Calculated properties

Task: estimate the hybrid DFT (HSE06) result for an O<sub>Cl</sub> center (site 1 of 2) in KNa<sub>2</sub>YCl<sub>6</sub> (R3) (1 in 18).
Answer: a-axis lattice constant 7.197 Å, cell parameter along the c axis 19.28 Å, average nearest-neighbor distance at the 4-coordinate dopant site 2.777 Å and per-atom volume change ΔV/V<sub>0</sub> -1.296 %

Task: estimate the DFT (r2SCAN) result for Mg2Pt3Pd8 (P-1).
Answer: a-axis lattice constant 4.775 Å, cell parameter along the b axis 6.240 Å, cell parameter along the c axis 7.316 Å, mass density 12.55 g/cc, average nearest-neighbour interatomic distance 2.750 Å and minimum atomic pair distance r<sub>min</sub> 2.738 Å